Q: What does r²SCAN give for Al3Ag2Y (P6/mmm)?
A: The compression modulus is 99 GPa.

Task: estimate the r²SCAN+rVV10 result for Sn4Sb2P (R-3m).
Answer: compression modulus 51 GPa

Q: What does r²SCAN give for ZnRu4P2 (P4/mmm)?
A: The compression modulus is 253 GPa.

Task: estimate the r²SCAN result for HgSb2 (P-3m1).
Answer: compression modulus 26 GPa

Task: estimate the r²SCAN result for barium germanate (P2_12_12_1).
Answer: compression modulus 56 GPa

Q: What does r²SCAN give for Pd6FeMn (P4/mmm)?
A: The compression modulus is 175 GPa.

Q: What does r²SCAN give for Al4CdP4Se (R3m)?
A: The compression modulus is 82 GPa.

Task: estimate the r²SCAN+rVV10 result for KSn(C2O4)F (P21/c).
Answer: compression modulus 21 GPa